Computed values

optB88-vdW//rev-vdW-DF2 run on reaction Rh(cod)(Cp)* → Rh(cyclo[CH2CH2CHCHCH2CHCHCH])(Cp)* + H* on Rh(111) precovered with 3.8 NH per nm², 1.57 nm² cell, cod: 1,5-cyclooctadiene (remark: the same calculation in rev-vdW-DF2 missed its lab check on clean surfaces' barriers; any barrier to entering the layer is left out) finished: energy of the transition state relative to the gas-phase reactant = -0.42 eV
RPBE//rev-vdW-DF2 run on the reaction Ru(C2H5)Cp(CO)2* → Ru(CH3CH)Cp(CO)2* + H* on Ru(0001) precovered with 5.0 O per nm², 1.59 nm² cell finished: energy of the transition state relative to the gas-phase reactant = 0.99 eV, energy of the transition state less that on the clean surface, both relative to the gas = 0.87 eV
r2SCAN+rVV10//rev-vdW-DF2 run on elementary step MoO2Cl2* → MoO2Cl* + Cl* on Si-covered Mo(110) with 10.7 preadsorbed Si atoms per nm², periodic surface cell of 1.12 square nanometres (remark: the same calculation in rev-vdW-DF2 missed its lab check on clean surfaces' barriers) finished: energy of the transition state relative to the gas-phase reactant = -2.37 eV, energy of the transition state less that on the clean surface, both relative to the gas = 2.68 eV